| compound | symmetry | system | theory | result |
|---|---|---|---|---|
| Sr3Sc4O9 | R3 | - | r²SCAN | volume 13.8 Å³ per atom |
| monoclinic Ba2SrCaTe4 | P2/m | - | HSE06 | energy of formation -1.95 eV per atom |
| cubic V3CuN | Pm-3m | - | HSE06 | volume 11.5 Å³ per atom |
| Nb4CrFe3 | P4/mmm | - | GGA-PBEsol | energy of formation -0.06 eV per atom |
| rhombohedral Pd3SeS5 | R3 | using the Pt3SeS5 cell parameters | WC | density of states within about 0.2 eV of the Fermi level 0.289 states/eV per atom |
| rhombohedral ordered Cd0.375Zn0.625Te | R3m | - | r²SCAN | mean electron mass 0.10 electron masses |
| monoclinic Sb8SeS5Te6 | Pm | - | LC-ωPBE | calculated band gap 3.83 eV |
| InSnO3 | P-31m | -2.4% biaxial strain in the (0001) plane | HSE06+BSE | median energy of the optical transitions 5.646 eV |
| rhombohedral CsIO3 | R3m | (0001) in-plane biaxial strain of -2.4% | BLYP | mean electron mass 0.58 electron masses |
| orthorhombic YPtAlGe | Cmcm | - | r²SCAN | density of states within about 0.2 eV of the Fermi level 0.519 states/eV per atom |
| rhombohedral SrLa2HfO6 | R-3 | - | r²SCAN | energy of formation -3.66 eV per atom |
| tetragonal TaV5Rh2 | P-4m2 | (001) in-plane biaxial strain of -1% | BEEF-vdW | calculated band gap 0.00 eV |
| tetragonal BaSrCa2Bi2O | I4mm | using the BaSrCa2Sb2O cell parameters | AK13 | hole mass (harmonic mean over directions) 0.322 m_e |
| monoclinic Al5NAs2Sb2 | Cm | external pressure of 2 GPa | r²SCAN | reflectance at 589 nm 28.18 %; refractive index at 589 nm 3.245; extinction coefficient at 589 nm 0.229; refractive index at 193 nm 1.473; extinction coefficient at 193 nm 2.471 |
| RhBiSe | P213 | +1% biaxial strain in the (111) plane | GGA-PBEsol | calculated smallest direct gap 0.629 eV |
| monoclinic Cr3NiP4 | Cc | - | GGA-PBEsol | energy of formation -0.59 eV per atom |